At the r2SCAN+rVV10 level, Na₄Y₃BiTe₈ (R-3m, rhombohedral) shows a ⟨V_Bader⟩(Na) of 10.1 Å^3, a ⟨V_Bader⟩(Y) of 16.5 Å^3, a ⟨V_Bader⟩(Bi) of 25.5 Å^3 and a ⟨V_Bader⟩(Te) of 48.4 Å^3.
At the r2SCAN level, La4RuPd3 (Pmm2) shows an imaginary dielectric function ε2 (interband only) at 0.5 eV of 36, an imaginary dielectric function ε2 (interband only) at 0.75 eV of 36, an imaginary dielectric function ε2 (interband only) at 1 eV of 28, an imaginary dielectric function ε2 (interband only) at 1.25 eV of 25, an imaginary dielectric function ε2 (interband only) at 1.5 eV of 23 and an imaginary dielectric function ε2 (interband only) at 2 eV of 20.
At the r2SCAN level, Y2AgO4 (I4/mmm) shows an imaginary dielectric function ε2 (interband only) at 0.5 eV of 0.00, an imaginary dielectric function ε2 (interband only) at 0.75 eV of 0.00, an imaginary dielectric function ε2 (interband only) at 1 eV of 0.00, an imaginary dielectric function ε2 (interband only) at 1.25 eV of 0.00, an imaginary dielectric function ε2 (interband only) at 1.5 eV of 0.04 and an imaginary dielectric function ε2 (interband only) at 2 eV of 0.10.
According to r2SCAN+rVV10, La₆Ga₂ON (Fm-3m, cubic) (remark: metallic, and in good metals electrons carry most of the heat) has a K/G of 1.69, a speed of sound (longitudinal) of 4.46 km s⁻¹, a S-wave velocity VS of 2.57 km s⁻¹, an average sound speed v_avg of 2.85 km s⁻¹, a Debye temperature of 289 K and a theoretical minimum κL of 0.62 W/m-K.